Ti on Hf's site next to a vacancy of O in monoclinic HfO2 in P21/c (charge 0, spin 1, on the O site with 3 Hf at a mean 2.08 Å, about C1 symmetry, nucleus: O with 4 Hf at 2.12 to 2.32 Å, 4.33 Å from the atom with the most spin) was studied in r²SCAN on HSE06 geometries (remark: in a test radical the isotropic part was over 25% off the all-electron value), where its isotropic ¹⁷O hyperfine coupling a equals -6.63 MHz and its axial ¹⁷O hyperfine coupling b (A∥ = a + 2b) equals -1.96 MHz.
A F_O-Vac_Si pair in low quartz (SiO2) (charge 0, spin 1/2, about C1 symmetry, nucleus: O with 1 O at 1.45 Å and 1 Si at 1.69 Å, 2.81 Å from the atom with the most spin) was studied in PBEsol on HSE06 geometries, where its isotropic ¹⁷O hyperfine coupling a equals -15.2 MHz, its axial ¹⁷O hyperfine coupling b (A∥ = a + 2b) equals -9.04 MHz, its quadrupole coupling eQVzz/h of ¹⁷O equals -18.2 MHz and its net spin on the atom (in its Voronoi cell) equals 0.054 electrons.
Within DD-PBE0 on HSE06 geometries, a H_i-H_i pair in sapphire (Al2O3) (charge +1, spin 1/2, about C1 symmetry, nucleus: O with 4 Al at 1.87 to 2.01 Å and 1 H at 1.94 Å, 1.94 Å from the atom with the most spin) (remark: this charge is never the stable one) is found to have an isotropic ¹⁷O hyperfine coupling a of -34.3 MHz, an axial ¹⁷O hyperfine coupling b (A∥ = a + 2b) of -10.1 MHz, a quadrupole coupling eQVzz/h of ¹⁷O of 2.19 MHz and a net spin on the atom (in its Voronoi cell) of 0.054 electrons.